Compound; Case; Theory; Remark; Quadrupole coupling C_Q of ⁷¹Ga [MHz]; Field-gradient asymmetry η
low-density a-InGaZnO4 (ρ = 5.24 g/cm³); "Ga atom (bonded to 5 O; 3.91 Å from the defect) at interstitial H (charge +1; as a hydroxyl; nearest metals Ga at 2.5 Å, Zn at 2.5 Å, Zn at 2.9 Å, In at 3.1 Å and In at 3.4 Å)"; r²SCAN; "such values missed their lab check; a learned potential made the glass; the sign means little, as η is near 1"; -12.0; 0.91